First-principles data

Compound & experiment & Method & Energy of formation [eV per atom] \\
\hline
cubic spinel Cr$_2$CuO$_4$ & Cr2CuO4 (I41/amd): formation enthalpy -1.9151 eV/atom (298 K) & PBEsol & -1.6 \\